DFT results

Q: What does r2SCAN+SOC give for Sr4HfPbO8 (P2/m) (+2.25% shear strain between [001] and [010])?
A: The energy difference ΔE with respect to the unstrained lattice is 1.534 meV/atom and the tangential stress is 1.434 GPa.

Q: What does SevenNet-l3i5 (machine-learned potential) give for Mg2Cd2Zn2SeS5 (P1)?
A: The isotropic aggregate VS is 2.212 km s⁻¹ and the Debye temperature from elastic constants is 258.1 K.